Calculated properties

Zr(OiPr)4 adsorbed on bare Cu(111), molecular adsorption, coverage 0.67 nm⁻² by r2SCAN+rVV10 -> distortion energy of the surface on adsorption 0.13 eV, adsorbate distortion energy 0.32 eV, adsorbate-surface interaction energy E_int at the adsorbed geometry -2.43 eV, nonlocal dispersion contribution to the adsorption energy -1.18 eV
beta-Si3N4(0001) initially bearing 6.0 × 10¹⁴ F/cm² and 6.0 × 10¹⁴ NH/cm², with one N replaced by 3 F at each of 2.7 × 10¹⁴ sites/cm², removal of one surface atom as SiF4(g), 1.50 nm² slab cell by r2SCAN+rVV10 (remark: not checked against measurements; a rebuilt layer, which a real surface needn't reach; an upper bound; this coverage is unstable against its neighbours, or a lower structure was missed) -> ΔE_rem (minimum over sites found, any ligands supplied by the surface) 2.65 eV
gaseous NiClBr, name: bromochloronickel by r2SCAN-D4//ωB97X-D3(BJ) (remark: not checked against measurements; a ground state's spin is unsure) -> adiabatic ionization energy 10.47 eV
elementary step *CO2 → *CO + *O on tetragonal-phase MoSi2(110) with mixed Mo/Si termination by RPBE//rev-vdW-DF2 -> intrinsic activation energy of the surface step, from the adsorbed reactant 0.27 eV, ETS relative to the gas-phase reactant 0.26 eV
uncovered (0001) face of ruthenium, surface Ru atom (bonded to 9 Ru, and to O of the adsorbate; level with the adsorbate-free surface's top heavy atom; one of 2 alike) beside the adsorbed product of the step OMe* → H2C=O* + H* (earlier: OMe is adsorbed alone), θ = 0.99 nm⁻² by r2SCAN+rVV10 (remark: the product may have lower forms) -> smallest bonded Ru–Ru distance 2.58 angstrom, longest Ru–Ru bond 2.76 angstrom, Ru–O(ads) bond length 2.12 angstrom
a free-standing (001) film of 6 cation layers cut from polar orthorhombic (Pca21) Hf0.5Zr0.5O2, polar axis c, Hf and Zr in alternate planes, 1×2 cell, with 3 × (F⁻ added on the positive face and O replaced by F on the negative face) per 53 Å² cell by r2SCAN+rVV10 (remark: not checked against measurements; it may have no barrier to the lower form; only metastable) -> ⟨M–F⟩ bond length of 2-coordinated F at the negative polar (P⁻) termination 2.17 angstrom, avg. F Bader charge (bound to 2 cations, negative polar face) -0.76 e, ⟨M–O⟩ bond length of 2-coordinated O at the negative polar (P⁻) termination 1.97 angstrom, avg. O Bader charge (bound to 2 cations, negative polar face) -1.22 e, ⟨M–O⟩ bond length of 3-coordinated O at the negative polar (P⁻) termination 2.15 angstrom, avg. O Bader charge (bound to 3 cations, negative polar face) -1.33 e
neutral V atom interacting with a neutral Bi atom in vacuum, most stable electronic state found by scalar-relativistic r2SCAN -> HOMO energy at 0.7 Å -4.58 eV, HOMO energy at 0.8 Å -4.77 eV, HOMO energy at 0.9 Å -4.96 eV, HOMO energy at 1 Å -4.97 eV, HOMO energy at 1.1 Å -4.28 eV, HOMO energy at 1.2 Å -4.74 eV
gallium(III) nitride (GaN), V_{N}–Ca_{Ga} center, spin-polarized, total moment 1 μB at charge state +1 and 0 μB at charge state 0 by HISS + one-dimensional multiphonon theory with HSE06 coupling (remark: other routes probably dominate; such values missed their lab check badly, and real capture can be far faster) -> direct multiphonon-emission cross section for conduction-band electron capture at 300 K, q = +1 1.5e-20 cm²
a free-standing (10-10) film of 6 cation layers cut from wurtzite (P63mc) AlN, at +2% biaxial strain, bare by PBEsol on r2SCAN+rVV10 geometries (remark: not checked against measurements) -> E_surf (mean of both faces, relative to the equally strained crystal) 2.12 J m-2, energy relative to the bulk wurtzite (P63mc) phase without strain 366.3 meV per cation, energy of the equally strained crystal that it was cut from relative to the bulk wurtzite (P63mc) phase without strain 12.7 meV per cation, absolute vacuum-level difference between the two surfaces 0.00 eV
SiBr3N(CH3)2 adsorbed on Si-terminated tetragonal WSi2(112) by r2SCAN+rVV10//rev-vdW-DF2 (remark: the same calculation in rev-vdW-DF2 missed its lab check on binding energies) -> Gibbs free energy change on adsorption (harmonic) at 200 °C and 10 Pa 0.38 eV, Gibbs free energy change on adsorption (harmonic) at 300 °C and 10 Pa 0.68 eV, Gibbs free energy change on adsorption (harmonic) at 400 °C and 10 Pa 0.98 eV
(001)-oriented monoclinic HfO2 after surface hydroxylation (7.6 × 10¹⁴ OH/cm² in bridging sites), N atom (in C9H24HfN3; bonded to 2 C and Hf; one of 2 alike) of the adsorbed product of the step O-H* + Hf(NEtMe)4 → O-Hf(NEtMe)3* + HNEtMe, θ = 0.95 nm⁻² by HSE06 ΔSCF on r2SCAN+rVV10 geometries (remark: its lab check passed, but had no case like this; the product may have lower forms) -> N 1s core ionization energy (relative to the vacuum level of the surface with no adsorbate, calibrated using one experimental peak) 402.37 eV
SiH3(NMe2) adsorbed on bare α-quartz SiO2(0001), closed by siloxane bridges, coverage 0.70 per nm², intact by r2SCAN+rVV10 -> min. nonbonded d(Si···O), Si in adsorbate, O in surface 3.20 angstrom, largest Si-N bond length change, adsorbed minus free molecule 0.011 angstrom
a-InGaZnO4 (low density, 5.24 g/cc), O atom (bonded to 1 Ga and 2 Zn; 2.72 Å from the defect) at an O vacancy holding one H (charge -1; as H on metal; the missing O was bonded to 2 Ga and 1 Zn; nearest metals Ga at 2.0 Å, Ga at 2.2 Å, In at 2.6 Å, Zn at 2.6 Å and Ga at 3.3 Å) by LAK on r2SCAN geometries (remark: such values missed their lab check; a learned potential made the glass; it may ionize in a larger cell; metals trap two of the electrons, and in HSE06 such forms are almost never as stable as charge +1) -> ¹⁷O quadrupolar coupling constant C_Q 5.39 MHz
aqueous complexation reaction [Fe(H2O)6]3+ + C2H7NO = [Fe(C2H7NO)(H2O)5]3+ + H2O, ligand, in any protonation state: ethanolamine by LC-ωPBE-D3(BJ)/SMD//B3LYP-D4 with no outer waters (remark: the same calculation in ωB97M-V/SMD missed its lab check; the method's mean absolute error on like measurements is 8.8 log units) -> log K for binding at 25 °C 14.8
In2O3 (space group Ia-3) with 6.25% of the In atoms replaced by Hf (1.9×10²¹ cm⁻³), neutral dopant in a periodic supercell, site coordinated by 6 O, undoped r2SCAN lattice parameters, site symmetry 2, without SOC by LAK on r2SCAN geometries (remark: not checked against measurements; another form is close in energy, and other methods may prefer it) -> rigid-band Fermi level above the CBM of the pristine host at the same electron density 1.654 eV, Fermi-level DOS of the undoped crystal in the rigid-band approximation (RBA) at the same electron density n 2.4e+21 per eV per cm³
neutral H atom interacting with a neutral Cu atom in vacuum, lowest state found, E(AB) − E(A) − E(B) by scalar-relativistic ωB97M-V (remark: not checked against measurements) -> pair interaction energy at an interatomic distance of 1.2 Å -2.177 eV